Calculated properties

ordered In0.5Ga0.5Te0.25Se0.75, two-dimensional (2D) nanosheet by r²SCAN => enthalpy of mixing from the two-dimensional end members InGaSe2 and InGaTe2 of the same structure type -3.729 meV per atom
Al3As2Sb (space group P3m1, #156), (11-20) surface plane, d_slab = 6.2 Å by HSE => valence band maximum below the vacuum level 5.58 eV
SrAg2As2 (space group P4/nmm) by revPBE+D3(BJ) => V/N 21.2 Å^3/atom
ordered Sn0.5Si0.5C (space group R3m, #160) by GGA-PBE => V/N 13.4 Å^3/atom
CeNi2SiGe (space group I4mm, #107) by PET-OMat-S (machine-learned potential) => formation energy per atom -0.73 eV per atom
ordered GaP0.25As0.75 (space group Amm2, #38), neutral phosphorus on the gallium site (P_Ga) (next to 4 As), (001) biaxial strain ε = -1.5%, 48-atom cell, relative to the pure elements by GGA-PBEsol (remark: doubtful) => formation energy 2.42 eV
ScGa2PO7 (space group Cm, #8) by HSE => calculated E_gap 6.09 eV
TiTaRu4Al2 intermetallic (space group P4/mmm, #123) by GGA-PBE (remark: doubtful) => density of states within about 0.4 eV of the Fermi energy 0.462 states/eV per atom